First-principles data

1. monoclinic InZnGeN₃ [P2₁], neutral Zn_Ge center, 36-atom supercell: r2SCAN+D3(BJ) (remark: doubtful: the moment doesn't fit the electron count, so bands are partly filled on this k-mesh) net spin magnetization integrated over the cell 1.808 μ_B, largest atomic spin magnetic moment 0.420 μ_B
2. β-GaS, Sb_S center, on 1 of 16 sublattice sites: DFT-LDA (remark: doubtful) net spin magnetization integrated over the cell 0.345 μ_B, largest atomic spin magnetic moment 0.078 μ_B
3. orthorhombic AlCu₄Ca₂Ge₃ [C222], Fe_Cu center (site 2 of 3), on 1 of 12 sublattice sites: r2SCAN+rVV10 (remark: doubtful) net spin magnetization integrated over the cell 2.724 μ_B
4. OII-HfO₂, Gd_Hf center, with 12.5% gadolinium: HSE06 hybrid DFT (remark: doubtful) net spin magnetization integrated over the cell 6.25 μ_B, largest atomic spin magnetic moment 6.836 μ_B
5. hexagonal Mo₂WSe₂Te₄ [P6̄m2], Bi_Te center (site 2 of 2), on 1 of 16 sublattice sites: rVV10 (remark: doubtful: the moment doesn't fit the electron count, so bands are partly filled on this k-mesh) net spin magnetization integrated over the cell 0.747 μ_B, largest atomic spin magnetic moment 0.116 μ_B
6. β-InSe, Ru_In center, on 1 of 16 sublattice sites: r2SCAN+rVV10 net spin magnetization integrated over the cell 1 μ_B, largest atomic spin magnetic moment 0.668 μ_B
7. CoP2O7 [C2], S substituting for O (site 1 of 4), 1 in 21: r2SCAN+rVV10 net spin magnetization integrated over the cell 13 μ_B, largest atomic spin magnetic moment 3.242 μ_B
8. rhombohedral SnS₂ [R3̄m], Ag_Sn center (site 1 of 2), on 1 of 12 sublattice sites: LDA+U (remark: doubtful) net spin magnetization integrated over the cell 0.016 μ_B, largest atomic spin magnetic moment 0.002 μ_B
9. fergusonite NbLuO₄ [C2/c], Ca_Lu center, on 1 of 4 sublattice sites: WC (remark: doubtful: the moment doesn't fit the electron count, so bands are partly filled on this k-mesh) net spin magnetization integrated over the cell 0.791 μ_B, largest atomic spin magnetic moment 0.057 μ_B
10. Ag3PSe4 [Pmn21], Si substituting for Se (site 1 of 3), 12.5% Si: DD-PBE0 (remark: doubtful) net spin magnetization integrated over the cell 0.500 μ_B, largest atomic spin magnetic moment 0.122 μ_B
11. Mg2InAl3O8 [C2/m], Co substituting for Al (4-fold site), 1 in 6: MS0 net spin magnetization integrated over the cell 4 μ_B, largest atomic spin magnetic moment 2.976 μ_B
12. monoclinic Na₂Te₃Mo₃O₁₆ [C2], neutral Naᵢ center, 24-atom supercell: TASK net spin magnetization integrated over the cell 1.002 μ_B, largest atomic spin magnetic moment 0.733 μ_B
13. ScIn2Al2N5 [Cm], neutral Al vacancy (site 2 of 2), 30-atom cell: r2SCAN meta-GGA (remark: doubtful: the moment doesn't fit the electron count, so bands are partly filled on this k-mesh) net spin magnetization integrated over the cell 2.704 μ_B, largest atomic spin magnetic moment 0.555 μ_B
14. BaVF6 [R-3m], In substituting for V, 12.5% In: r2SCAN+D3(BJ)-ATM net spin magnetization integrated over the cell 6 μ_B, largest atomic spin magnetic moment 0.733 μ_B
15. hexagonal CuNi₆Ge [P6̄m2], neutral V_Ni center (site 2 of 2), 24-atom supercell: DFT (PBEsol) (remark: doubtful) net spin magnetization integrated over the cell 4.097 μ_B
16. post-perovskite MgGeO₃ [Cmcm], Zn_Ge center, on 1 of 6 sublattice sites: PBEsol+SOC net spin magnetization integrated over the cell 2 μ_B, largest atomic spin magnetic moment 0.260 μ_B, largest magnitude of the atomic orbital moment μL 0.009 μ_B